| compound | system | theory | remark | shortest bond from adsorbate O to surface Ru [Å] |
|---|---|---|---|---|
| O adatom on acetylacetonate-covered Ru(0001) (1.9 ligands nm⁻²) | 1.59 nm² cell, acac: acetylacetonate | rev-vdW-DF2 | - | 2.00 |
| CH3COOH* on bare RuO2(110) | adsorbed as the whole molecule, 0.85 per square nanometre | vdW-DF2 | at best metastable, as a reacted form is lower in r2SCAN+rVV10 | 2.15 |